DFT results

Compound  Symmetry  Functional  Result
filled skutterudite Os4PrSb12  -  r²SCAN  number of 5d electrons per praseodymium atom in filled states 2.1; barycentre of the filled part of the Pr 5d band referenced to the Fermi energy -2.59 eV; number of 5d electrons per osmium atom in filled states 7.3; barycentre of the filled part of the Os 5d band referenced to the Fermi energy -1.98 eV; number of 5s electrons per antimony atom in filled states 1.6; barycentre of the filled part of the Sb 5s band referenced to the Fermi energy -9.09 eV
VKBr3  P63/mmc, #194  r2SCAN+U+rVV10 shifted to the HSE06 gap  refractive index perpendicular to the c axis at 589 nm 1.85; real part of the refractive index for E ∥ c at 589 nm 1.90
Hf2Fe3Ru  P63/mmc  r²SCAN  optical reflectivity R at 450 nm 56 %; optical reflectivity R at 550 nm 58 %; optical reflectivity R at 633 nm 60 %; optical reflectivity R at 650 nm 61 %
RaCa6O17P4  R-3m, #166  r²SCAN  density-of-states mass of conduction electrons 0.58 m_0; CB effective density of states at 300 K 1.1e+19 cm⁻³; energy offset of the second conduction band from the first 1.01 eV; valence-band hole effective mass 15 m_0; m_h* (DOS) 25 m_0; effective valence band density of states (300 K) 3.1e+21 cm⁻³
La4C7  P21/c, #14  r²SCAN  C44 30.6 GPa; C55 45.6 GPa; C66 41.8 GPa; C15 4.9 GPa; C25 11.7 GPa; C35 -8.0 GPa
TmHo3Li4S8  R-3m, #166  r²SCAN  number of 5d electrons per holmium atom in filled states 1.9; number of 5d electrons per thulium atom in filled states 1.8; number of 3p electrons per sulfur atom in filled states 4.9; occupied S 3p band center relative to the valence band maximum -1.82 eV
CeCaH5  I41md, #109  r²SCAN  plasma frequency ω_p 0.54 eV; root-mean-square Fermi velocity 0.98 ×10⁵ m/s; bulk resistivity × electron mean free path 285 ×10⁻¹⁶ Ω m²; min. plasma freq. 0.51 eV; maximum plasma frequency 0.56 eV; ρ × λ (best axis) 279 ×10⁻¹⁶ Ω m²
vanadium diantimonide (VSb2)  I4/mcm, #140  r²SCAN  K_0 72 GPa
Zn5Pt4Y2  Fmmm, #69  r²SCAN  optical reflectivity R at 450 nm 45 %; optical reflectivity R at 550 nm 53 %; optical reflectivity R at 633 nm 59 %; optical reflectivity R at 650 nm 61 %
HfRuP  P-62m  r²SCAN  optical reflectivity R at 450 nm 50 %; optical reflectivity R at 550 nm 52 %; optical reflectivity R at 633 nm 50 %; optical reflectivity R at 650 nm 49 %
SrCuHF6  P-1, #2  r²SCAN  computed band gap E_g 1.9 eV
α-CuNa2P2O7  -  r2SCAN+U  average Na Bader charge 0.90 e; average Cu Bader charge 1.29 e; average P Bader charge 3.86 e; average O Bader charge -1.54 e
Ir3Co5La16  Cm, #8  r²SCAN  μ_0M_s 0.029 T; spin polarization at the Fermi level 11 %
Ti2Ra3O7  I4/mmm, #139  r²SCAN  density-of-states mass of conduction electrons 1.8 m_0; CB effective density of states at 300 K 6.2e+19 cm⁻³; energy offset of the second conduction band from the first 0.03 eV; valence-band hole effective mass 2.4 m_0; m_h* (DOS) 7.5 m_0; effective valence band density of states (300 K) 5.1e+20 cm⁻³
SrPH  P21/m, #11  r²SCAN  m_h at 24° to the (100) plane normal 0.56 m_0; hole mass m_h (⊥ to that direction) 0.50 m_0
AcLaRb2Se4  P2/m, #10  r2SCAN+rVV10  energy above the ground-state hull 3 meV/atom; atomisation energy per atom 4.65 eV atom⁻¹; volumetric mass density 5.09 g/cc; spin-orbit-corrected formation energy per atom -2.086 eV atom⁻¹
Mn2Tl3GeCl9  P-3m1, #164  r2SCAN+U+rVV10  density-of-states mass of conduction electrons 1.0 m_0; CB effective density of states at 300 K 2.6e+19 cm⁻³; CB1–CB2 separation within the CBM spin channel 0.16 eV; valence-band hole effective mass 1.3 m_0; m_h* (DOS) 2.0 m_0; effective valence band density of states (300 K) 6.8e+19 cm⁻³
Sn2PtCs  Cmcm, #63  r²SCAN  (ρλ)_max (worst transport axis) 76.4 ×10⁻¹⁶ Ω m²
C14H11Cl3N4O2  P-1, #2  r2SCAN+rVV10  V/N 11 Å3/atom
PtY2Ge6  Cmce, #64  r²SCAN  number of 4p electrons per germanium atom in filled states 2.8; barycentre of the filled part of the Ge 4p band referenced to the Fermi energy -3.67 eV
AlPt2Y  P63/mmc, #194  r²SCAN  N_4d(E_F) of Y in states/(eV·Y atom) 0.61; N_5d(E_F) of Pt in states/(eV·Pt atom) 0.16; N_3p(E_F) of Al in states/(eV·Al atom) 0.62
Mg6NiSn  P42cm  r²SCAN  total DOS at the Fermi energy calculated with SOC 0.25 per eV per atom
In3Zn2Sr3  Cmcm, #63  r²SCAN  imaginary part of the interband dielectric function at 0.5 eV 51; imaginary part of the interband dielectric function at 0.75 eV 29; imaginary part of the interband dielectric function at 1 eV 19; imaginary part of the interband dielectric function at 1.25 eV 25; imaginary part of the interband dielectric function at 1.5 eV 26; imaginary part of the interband dielectric function at 2 eV 17
NaAlSbH  R-3m  r²SCAN  ΔE(VB1–VB2) 0.00 eV